Calculated properties

an As dangling bond backed by two Ga and one As, near the Al₂O₃/As-terminated GaAs(001) interface (1.2 Å into the GaAs from interface 1, the upper As-terminated (001) face of GaAs against Al2O3, total charge 0, reaction: As• + HF → As-F + H) was studied in RPBE (remark: one path at one site in one model; the released atom ends up bonded, not free; an end point may not be fully relaxed; more than one step, with one saddle converged; not checked against measurements), where its back-reaction barrier, E_b,rev equals 0.95 eV.
Within HSE06-D3(BJ)//r²SCAN+rVV10, the reaction GaCl3(g) → GaCl2* + Cl* (dissociative adsorption; GaCl2 goes to the Sb atom and Cl to the Al atom) at two bonded surface atoms (bare Al and bare Sb) on clean AlSb(110) (1.61 nm² cell) (remark: r2SCAN+rVV10 missed its lab check on barriers; other bonds change too; the saddle may be that of another motion) is found to have a reverse barrier height E_b,rev of 0.23 eV.
Within HISS, a Si DB backed by three O atoms near the Si(001)/SiO₂ interface (3.1 Å into the amorphous SiO2 from interface 1, total charge 0, reaction: Si• + H2O → Si-OH + H) (remark: one path at one site in one model; the bonds that change differ from those named; the released atom ends up bonded, not free; not checked against measurements) is found to have a back-reaction barrier, E_b,rev of 1.81 eV.
near-interface V_O for SiO₂ on the polar c-plane faces of 4H-SiC (3.5 Å into the amorphous SiO2 from interface 1, the Si face, (0001), of 4H-SiC against SiO2, total charge 0, reaction: Si-Si + a free H atom → Si• + H-Si, or a bridge of H) was studied in DFT-r2SCAN (remark: one path at one site in one model; the products have a lower arrangement; not checked against measurements), where its back-reaction barrier, E_b,rev equals 2.04 eV.
Within ωB97M-V//r²SCAN+rVV10, the reaction O-H* + ZrCp(NMe2)3 → O-Zr(C5H5)(NMe2)2* + HNMe2 (first ligand exchange) on Cl-treated α-Al₂O₃(0001) with 5.1 terminal Cl and 5.1 μ-OH per nm² (A = 1.37 nm² per surface cell) (remark: r2SCAN+rVV10 missed its lab check on barriers; a higher saddle may lie on the way; a lower path may exist; the saddle covers only a later part of the step; the saddle covers only part of the step) is found to have a backward barrier from an intermediate of 2.93 eV.
The reaction H2S(g) → SH* + H* (dissociative adsorption) at two atoms of one trimer (bare As and bare As) on clean GaAs(111)B-2×2 (1.66 nm² cell) was studied in rev-vdW-DF2//r²SCAN+rVV10 (remark: r2SCAN+rVV10 missed its lab check on barriers; other bonds change too), where its reverse barrier height E_b,rev equals 0.16 eV.
a dangling bond on a Si atom back-bonded to two Si atoms and one O atom near the HfO₂/SiO₂/Si(001) interface (model 2) (0.5 Å into the Si from interface 1, the upper (001) face of Si against SiO2, total charge -1, reaction: Si-H + H in a bond of the channel → bare Si + H2) was studied in HISS (remark: one path at one site in one model; the bonds that change differ from those named; an end point may not be fully relaxed; the products have a lower arrangement; the same calculation in HSE06 missed its lab check), where its back-reaction barrier, E_b,rev equals 1.16 eV.
Within HSE06-D3(BJ)//r²SCAN+rVV10 with a ωB97M-V cluster correction, the reaction SnH3* + H* → SnH2* + H2(g) (elimination from an adsorbed fragment; the group's H leaves with the other site's H) at two bonded surface atoms (Ge-SnH3 and Ge-H) on otherwise H-covered Si(110) (1.25 nm² cell) (remark: not checked against measurements; the path's product lies well above the lowest) is found to have a backward activation energy from the adsorbed product complex of 0.40 eV.
The etch step (*N)2(*NH)Si(OH) + HF(g) + NH3(g) → (*N)2(*NH)SiF + H2O(g) + NH3(g) (HF replacing OH, with NH3 as the proton's relay) on β-Si₃N₄(0001) with surface group densities of 6.0 nm⁻² for OH and 6.0 nm⁻² for NH (simulation cell of 1.50 nm²) was studied in rev-vdW-DF2//r²SCAN+rVV10 (remark: r2SCAN+rVV10 missed its lab check on barriers; a higher saddle may lie on the way; a lower path may exist; the saddle covers only a later part of the step; the saddle covers only part of the step; the surface is metastable, as it has a lower form), where its backward barrier from the surface-bound products equals 1.26 eV.
Within r²SCAN+rVV10, the etch step *Ga + *OH + HF(g) + HF(g) → *Ga-F + HF(g) + H2O(g) (HF turning OH into H2O, with a second HF as the proton's relay) on GaN (0001) face bearing H₂O on one in four first-layer Ga atoms and OH on all the others (surface area of 1.05 nm² per cell) (remark: not checked against measurements; a higher saddle may lie on the way; the polar slab has an unscreened field; the saddle covers only a later part of the step; the saddle covers only part of the step; the saddle may be that of another motion; the surface is metastable, as it has a lower form) is found to have a backward barrier from an intermediate of 0.44 eV.
The reaction Sn(NMe2)4 → Sn(NMe2)3* + NMe2* (dissociative adsorption) on clean w-ZnO(10-10) (A = 1.34 nm² per surface cell) was studied in RPBE//r²SCAN+rVV10 (remark: r2SCAN+rVV10 missed its lab check on barriers; a lower path may exist; charge probably enters the slab's conduction band, so it's sensitive to the k-mesh and method; crowded by its periodic images; the saddle may be that of another motion), where its reverse barrier height E_b,rev equals 0.71 eV.
A Si dangling bond (backed by two Si and one Ge, a centre of the Pb family) near the interface of SiO₂/Si₀.₇₅Ge₀.₂₅(001) interface with the Si₀.₇₅Ge₀.₂₅ strained to Si (0.9 Å into the Si0.75Ge0.25 from interface 1, total charge -1, reaction: Si-H → bare Si + H in a nearby bond) was studied in DFT-HSE06 (remark: one path at one site in one model; the bonds that change differ from those named; the products have a lower arrangement; this method missed its lab check), where its back-reaction barrier, E_b,rev equals 0.04 eV.
Within HSE06-D3(BJ)//r²SCAN+rVV10 with a ωB97M-V cluster correction, the reaction Ga-O-H* + SiH(NMe2)3 → Ga-O-SiH(NMe2)2* + HNMe2 (next cycle's ligand exchange; following O-H* + GaMe3 → O-GaMe2* + CH4 and then O-GaMe2* + H2O → O-GaMe(OH)* + CH4 and then O-GaMe(OH)* + H2O → O-Ga(OH)2* + CH4; the grafted Ga is bonded to one O and one OH of the surface) on α-cristobalite SiO2(101) with 4.9 single silanols per nm² (1.63 nm² cell) (remark: r2SCAN+rVV10 missed its lab check on barriers; a barrierless path may exist; a higher saddle may lie on the way; a lower path may exist; the by-product is still bonded; the starting surface has a lower form) is found to have a backward activation energy from the adsorbed product complex of 0.58 eV.
Within RPBE//r²SCAN+rVV10, the etch step (*Ge)Ge(OH)3 + HF(g) → *GeH + GeF(OH)3(g) (HF breaking the last Ge-Ge back bond; once the site has reacted with 2 H2O) on Ge(111), with one H on each top Ge atom (1.25 nm² cell) (remark: r2SCAN+rVV10 missed its lab check on barriers; may include the relief of strain in an etched pit) is found to have a backward barrier from the surface-bound products of 2.29 eV.
Within DFT-r2SCAN, O-vacancy defect near the interface of an amorphous HfO₂ film on amorphous SiO₂ (model #2) (0.3 Å into the amorphous HfO2 from interface 1, total charge 0, reaction: the O vacancy + H2 → 2 H on its cations) (remark: one path at one site in one model; the H2 is bound to the site; may include a change elsewhere in the stack; a doubtful saddle; no saddle lies above both ends; not checked against measurements) is found to have a back-reaction barrier, E_b,rev of 1.30 eV.
Within DFT-r2SCAN, the •Ge≡Ge3 defect near the Al₂O₃/Ge(001) interface (0.6 Å into the Ge from interface 2, the lower (001) face of Ge against Al2O3, total charge -1, reaction: Ge-H + H in a bond of the channel → bare Ge + H2) (remark: one path at one site in one model; the bonds that change differ from those named; the products have a lower arrangement; not checked against measurements) is found to have a back-reaction barrier, E_b,rev of 1.10 eV and a ΔE = E_final − E_initial of -0.56 eV.